DFT results

CaB2S4 in Cccm
functional: DFT-r2SCAN
average phonon frequency of the Ca atoms: 157 cm^-1
average phonon frequency of the B atoms: 603 cm^-1
average phonon frequency of the S atoms: 283 cm^-1

stannite Cu2CdSnSe4 in I-42m
functional: DFT-r2SCAN
average phonon frequency of the Cu atoms: 112 cm^-1
average phonon frequency of the Cd atoms: 96 cm^-1
average phonon frequency of the Sn atoms: 137 cm^-1
average phonon frequency of the Se atoms: 151 cm^-1

CsKCa2Sb2 in P4mm
functional: r2SCAN+rVV10
average phonon frequency of the Cs atoms: 53 cm^-1
average phonon frequency of the K atoms: 70 cm^-1
average phonon frequency of the Ca atoms: 167 cm^-1
average phonon frequency of the Sb atoms: 88 cm^-1

L12 VRh3
functional: DFT-r2SCAN
average phonon frequency of the V atoms: 188 cm^-1
average phonon frequency of the Rh atoms: 175 cm^-1

Ca2CoNbO6 in P21/c
functional: r2SCAN+U
average phonon frequency of the Ca atoms: 208 cm^-1
average phonon frequency of the Co atoms: 333 cm^-1
average phonon frequency of the Nb atoms: 263 cm^-1
average phonon frequency of the O atoms: 444 cm^-1

CdO in R3m
functional: DFT-r2SCAN
average phonon frequency of the Cd atoms: 119 cm^-1
average phonon frequency of the O atoms: 389 cm^-1

Y2MnScS6 in P21/c
functional: DFT-r2SCAN
DOS-weighted average phonon frequency ωav: 206 cm^-1
Debye temperature ΘD based on the mean phonon frequency ⟨ω⟩: 395 K
maximum phonon gap width Δω_max: 0 cm^-1
zero-point energy: 38.3 meV per atom
specific heat cv at 298 K: 0.484 J/(g K)

monoclinic Sr2CdWO6
functional: DFT-r2SCAN
average phonon frequency of the Sr atoms: 131 cm^-1
average phonon frequency of the Cd atoms: 140 cm^-1
average phonon frequency of the W atoms: 190 cm^-1
average phonon frequency of the O atoms: 405 cm^-1

Ti3B2 in P4/mbm
functional: DFT-r2SCAN
average phonon frequency of the Ti atoms: 244 cm^-1
average phonon frequency of the B atoms: 499 cm^-1

Cs2(N3)Br in P4/mbm
functional: r2SCAN+rVV10
average phonon frequency of the Cs atoms: 59 cm^-1
average phonon frequency of the N atoms: 610 cm^-1
average phonon frequency of the Br atoms: 71 cm^-1

CuScS2 in Pnma
functional: DFT-r2SCAN
average phonon frequency of the Cu atoms: 112 cm^-1
average phonon frequency of the Sc atoms: 200 cm^-1
average phonon frequency of the S atoms: 253 cm^-1

Li2Ca2Si2O7 in P6122
functional: DFT-r2SCAN
average phonon frequency of the Li atoms: 426 cm^-1
average phonon frequency of the Ca atoms: 214 cm^-1
average phonon frequency of the Si atoms: 587 cm^-1
average phonon frequency of the O atoms: 479 cm^-1

Gd3CdAlS7 in P63
functional: DFT-r2SCAN
average phonon frequency of the Gd atoms: 95 cm^-1
average phonon frequency of the Cd atoms: 107 cm^-1
average phonon frequency of the Al atoms: 331 cm^-1
average phonon frequency of the S atoms: 234 cm^-1

LiInSi2O6 in C2/c
functional: DFT-r2SCAN
average phonon frequency of the Li atoms: 361 cm^-1
average phonon frequency of the In atoms: 178 cm^-1
average phonon frequency of the Si atoms: 590 cm^-1
average phonon frequency of the O atoms: 509 cm^-1

Pd3S in Cmcm
functional: DFT-r2SCAN
average phonon frequency of the Pd atoms: 126 cm^-1
average phonon frequency of the S atoms: 291 cm^-1

Hg3Te2Cl2 in I213
functional: r2SCAN+rVV10
average phonon frequency of the Hg atoms: 63 cm^-1
average phonon frequency of the Te atoms: 116 cm^-1
average phonon frequency of the Cl atoms: 109 cm^-1

RbAuTe in Pmma
functional: r2SCAN+rVV10
average phonon frequency of the Rb atoms: 67 cm^-1
average phonon frequency of the Au atoms: 75 cm^-1
average phonon frequency of the Te atoms: 100 cm^-1

BaLa2O4 in Pnma
functional: DFT-r2SCAN
average phonon frequency of the Ba atoms: 97 cm^-1
average phonon frequency of the La atoms: 136 cm^-1
average phonon frequency of the O atoms: 298 cm^-1

Cs2CuCl4 in Pnma
functional: r2SCAN+rVV10
average phonon frequency of the Cs atoms: 54 cm^-1
average phonon frequency of the Cu atoms: 159 cm^-1
average phonon frequency of the Cl atoms: 143 cm^-1

Cd2ZnSe3 in Imm2
functional: r2SCAN+rVV10
average phonon frequency of the Cd atoms: 101 cm^-1
average phonon frequency of the Zn atoms: 142 cm^-1
average phonon frequency of the Se atoms: 153 cm^-1

Cs2HfS3 in Cmcm
functional: r2SCAN+rVV10
average phonon frequency of the Cs atoms: 57 cm^-1
average phonon frequency of the Hf atoms: 129 cm^-1
average phonon frequency of the S atoms: 219 cm^-1

Ni2PdTiO6 in R3
functional: r2SCAN+U
average phonon frequency of the Ni atoms: 225 cm^-1
average phonon frequency of the Pd atoms: 263 cm^-1
average phonon frequency of the Ti atoms: 284 cm^-1
average phonon frequency of the O atoms: 449 cm^-1

Ag2TeO5 in Cc
functional: DFT-r2SCAN
average phonon frequency of the Ag atoms: 136 cm^-1
average phonon frequency of the Te atoms: 240 cm^-1
average phonon frequency of the O atoms: 428 cm^-1

K2PbO3 in Pnma
functional: DFT-r2SCAN
average phonon frequency of the K atoms: 130 cm^-1
average phonon frequency of the Pb atoms: 125 cm^-1
average phonon frequency of the O atoms: 336 cm^-1